Computed values

crystal	system	method	remark	net unpaired spin inside the atomic Voronoi polyhedron [electrons]
germanium (Ge)	P–vacancy pair (E center), at the measured lattice, charge 0, spin 1/2, about Cs symmetry, nucleus: Ge with 4 Ge at 2.45 to 2.46 Å, 4.16 Å from the atom with the most spin	r2SCAN on HSE06 geometries	probably depends on the cell's size; sensitive to the k-mesh	0.034